| crystal | symmetry | method | energy of formation [eV per atom] |
|---|---|---|---|
| Pd5ZnAl2 | Pbam | DFT (r2SCAN) | -0.75 |